{"formula": "Ra2OsH6", "sg": "Fm-3m", "xc": "HSE06 hybrid DFT", "calculated least direct gap [eV]": 3.26, "calculated band gap with spin-orbit coupling [eV]": 2.82, "calculated least direct gap with spin-orbit coupling [eV]": 3.01}
{"formula": "SrCd2O3", "sg": "Immm", "xc": "r2SCAN meta-GGA", "calculated least direct gap [eV]": 1.20}
{"formula": "Cs2AgNp3S8", "sg": "P1", "xc": "HSE06 hybrid DFT", "calculated least direct gap [eV]": 0.90}
{"formula": "K6Be8O11", "sg": "P-1", "xc": "HSE06 hybrid DFT", "calculated least direct gap [eV]": 5.24, "calculated band gap with spin-orbit coupling [eV]": 5.21}
{"formula": "Mg2Cr2O7", "sg": "P-1", "xc": "HSE06 hybrid DFT", "calculated least direct gap [eV]": 1.81}
{"formula": "Sr4Ru2O9", "sg": "P321", "xc": "HSE06 hybrid DFT", "calculated least direct gap [eV]": 2.76}
{"formula": "Cu3AsSe4", "sg": "Pmn2_1", "lab value": "Cu3AsSe4 (I-42m): band gap = 0.88 eV (298 K)", "xc": "HSE06 hybrid DFT", "calculated least direct gap [eV]": 0.15, "calculated band gap with spin-orbit coupling [eV]": 0.08, "calculated least direct gap with spin-orbit coupling [eV]": 0.08}
{"formula": "LiMnF4·H2O", "sg": "Pnma", "xc": "HSE06 hybrid DFT", "calculated least direct gap [eV]": 3.74}
{"formula": "RbNaPuS3", "sg": "P2_1/m", "xc": "HSE06 hybrid DFT", "calculated least direct gap [eV]": 1.62}
{"formula": "PmF3", "sg": "I4/mmm", "xc": "HSE06 hybrid DFT", "remark": "4f levels left out", "calculated least direct gap [eV]": 7.76}
{"formula": "ZnScInTe3", "sg": "Pnma", "xc": "HSE06 hybrid DFT", "calculated least direct gap [eV]": 1.33, "calculated band gap with spin-orbit coupling [eV]": 1.00, "calculated least direct gap with spin-orbit coupling [eV]": 1.23}
{"formula": "Ba5Ru2O9(O2)", "sg": "C2/c", "xc": "r2SCAN meta-GGA", "calculated least direct gap [eV]": 1.52}